DFT results

Within rev-vdW-DF2, an ordered monolayer of the sulfonic acid C6H6O3S (R-SO3H → RSO3* + H*, R = phenyl, H* on a surface anion) on pristine (10-10) face of AlN (molecules packed at 4.32 per nm², 2 to a cell) (remark: this kind of calculation missed its lab check) is found to have a monolayer thickness (top atom of the uncoated surface to top atom of the molecules, excluding H) of 6.8 angstrom.
An ordered monolayer of the alkyne C12H5F17 (R-C≡CH → RCC* + ½ H2, R = 1H,1H,2H,2H-perfluorodecyl) on pristine (110) face of RuAl (molecules packed at 3.19 per nm², 2 to a cell) was studied in rev-vdW-DF2 (remark: this kind of calculation missed its lab check; r2SCAN+rVV10's magnetism here may be an artefact), where its monolayer thickness (top atom of the uncoated surface to top atom of the molecules, excluding H) equals 13.2 angstrom.
An ordered monolayer of the carboxylic acid C12H25NO2 (R-COOH → RCOO* + H*, R = 11-aminoundecyl, H* on a surface anion) on unmodified HfO2(-111) in the monoclinic phase (molecules packed at 4.58 per nm², 2 to a cell) was studied in rev-vdW-DF2 (remark: this kind of calculation missed its lab check), where its monolayer thickness (top atom of the uncoated surface to top atom of the molecules, excluding H) equals 13.1 angstrom.
Within rev-vdW-DF2, an ordered monolayer of the alkyne C12H5F17 (R-C≡CH → RCC* + ½ H2, R = 1H,1H,2H,2H-perfluorodecyl) on pristine (100) face of TiN (molecules packed at 3.74 per nm², 2 to a cell) (remark: this kind of calculation missed its lab check) is found to have a monolayer thickness (top atom of the uncoated surface to top atom of the molecules, excluding H) of 15.6 angstrom.